First-principles data

Within DFT-HSE06, Al incorporated on the Si sublattice (Al_Si) in hafnium(IV) silicate (I4_1/amd) (charge 0, spin 1/2, about Cs symmetry, nucleus: Al with 4 O at 1.70 to 1.82 Å, part of the defect, 1.82 Å from the atom with the most spin) (remark: a lower, rearranged state exists) is found to have a spin density integrated over the atom's Voronoi cell of -0.006 electrons, a site-projected net spin of s character (PAW sphere) of -0.003 electrons and a p contribution to the site's PAW-sphere spin magnetisation of -0.006 electrons.
Fe incorporated on the Hf sublattice (Fe_Hf) in monoclinic hafnium(IV) oxide (P2_1/c) (charge +2, spin 3, about C1 symmetry, nucleus: Fe with 6 O at 1.80 to 2.21 Å, part of the defect and with the most spin) was studied in DD-PBE0 on HSE06 geometries (remark: a lower, rearranged state exists), where its spin density integrated over the atom's Voronoi cell equals 3.577 electrons.